{"formula": "Mg7Ga5", "sg": "C2/m", "xc": "r²SCAN", "average Bader charge of Mg [e]": 1.18, "average Bader charge of Ga [e]": -1.65}